Computed values

Task: estimate the HSE06 result for Cs3Sn2Br4Cl3 (Immm, orthorhombic).
Answer: calculated least direct gap 1.42 eV, calculated band gap with spin-orbit coupling 1.27 eV and calculated least direct gap with spin-orbit coupling 1.27 eV

Q: What does r2SCAN+rVV10 give for Sn2GeS4 (P21/c)?
A: The mean Bader basin volume (Sn) is 24.5 Å³, the mean Bader basin volume (Ge) is 12.7 Å³ and the mean Bader basin volume (S) is 28.3 Å³.

Task: estimate the r2SCAN+rVV10 result for Rb4LiPa3S8 (R-3m).
Answer: plasma frequency 0.60 eV, rms Fermi velocity 1.03 ×10⁵ m/s, resistivity times mean free path 175 ×10⁻¹⁶ Ω m², lowest plasma frequency 0.52 eV, highest plasma frequency 0.63 eV and resistivity times mean free path along best axis 154 ×10⁻¹⁶ Ω m²

Task: estimate the r2SCAN result for YPd2GeSi (I4mm, tetragonal).
Answer: states at the Fermi level 0.44 per eV per atom

Q: What does r2SCAN give for MoMnSb (F-43m) (remark: metallic, and in good metals electrons carry most of the heat)?
A: The bulk over shear modulus is 2.48, the longitudinal sound speed is 5.15 km/s, the transverse sound speed is 2.64 km/s, the mean sound speed is 2.95 km/s, the Debye temperature is 342 K and the minimum lattice thermal conductivity is 0.88 W/(m K).

Task: estimate the r2SCAN result for Sr2Pt6SiSb (C2/m, monoclinic).
Answer: energy of formation -0.79 eV per atom

Q: What does r2SCAN give for the silver gold antimonide Ag6AuSb (P-1, triclinic)?
A: The mean Bader basin volume (Ag) is 17.6 Å³, the mean Bader basin volume (Au) is 22.0 Å³ and the mean Bader basin volume (Sb) is 23.4 Å³.

Q: What does r2SCAN give for the 237Np Mössbauer spectrum of MgFeNpO6 (P-31c)?
A: The isomer shift against NpAl2 (Np) is -81 mm/s.